First-principles data

## Sb2SeTe2 (R3m, #160)
vdW-DF-C09 results
energy of formation: -0.18 eV/atom

## Cs2Zn2Cl3Br3 (P-6m2, #187)
PBEsol results
remark: doubtful: it includes the strain energy of another functional's geometry
energy of formation: -1.47 eV/atom

## PbSnSe2Te (R3m, #160)
PET-OMat-S (machine-learned potential) results
remark: doubtful: it includes the strain energy of another functional's geometry
energy of formation: -0.29 eV/atom

## ordered Sn0.375Si0.625 (Pm, #6)
revTPSS results
remark: doubtful: it includes the strain energy of another functional's geometry
energy of formation: 0.16 eV/atom

## NbW4 (R-3m, #166)
PW91 results
remark: doubtful: it includes the strain energy of another functional's geometry
energy of formation: -0.06 eV/atom

## BiSb5Ni6 (R32, #155)
PBEsol results
energy of formation: -0.27 eV/atom

## Nb2W2S5Te2Se (Pm, #6)
PET-OMat-S (machine-learned potential) results
remark: doubtful: it includes the strain energy of another functional's geometry
energy of formation: -0.70 eV/atom

## Al2NP (R3m, #160)
r²SCAN results
remark: doubtful: it includes the strain energy of another functional's geometry
energy of formation: -0.83 eV/atom

## Ca3PbI8 (P-3m1, #164)
PBEsol+D3(BJ) results
energy of formation: -2.04 eV/atom

## 1T-SnSe2
vdW-DF-cx results
remark: doubtful: it includes the strain energy of another functional's geometry
energy of formation: -0.36 eV/atom
lab value: formation enthalpy -124.7 kJ/mol (298 K)

## TaWSe4 (C2/m, #12), 2D sheet, 1 layer
MACE-MPA-0 (machine-learned potential) results
remark: doubtful: it includes the strain energy of another functional's geometry
energy of formation: -0.71 eV/atom

## YNi2P2 (I4/mmm, #139)
PBEsol results
energy of formation: -1.13 eV/atom

## ZnZr2NiIn (Cmmm, #65)
WC results
remark: doubtful: it includes the strain energy of another functional's geometry
energy of formation: -0.45 eV/atom

## Te2MoO9 (P-3m1, #164)
PBEsol results
energy of formation: -1.19 eV/atom

## Pt2Li3AgH4 (C2, #5)
PBEsol results
energy of formation: -0.35 eV/atom

## Pt3Te3SeS2 (R3)
r²SCAN results
remark: doubtful: it includes the strain energy of another functional's geometry
energy of formation: -0.38 eV/atom